- clean Cu(100), ordered monolayer of the thiol C12H26S (R-SH → RS* + ½ H2, R = dodecyl), 2-molecule cell, 4.51 molecules/nm²: optB88-vdW on rev-vdW-DF2 geometries (remark: this kind of calculation missed its lab check; without the metal adatoms that real thiolates bind; such changes were mostly too negative; noisy by about 0.05 eV) change in work function on coating -1.87 eV
- gaseous P(OH)⁻, doublet, anion of: hydroxophosphorus: ωB97X-D3(BJ) harmonic wavenumber (mode 1 of 3 in ascending order) 695 cm-1, harmonic wavenumber (mode 2 of 3 in ascending order) 993 cm-1, harmonic wavenumber (mode 3 of 3 in ascending order) 3903 cm-1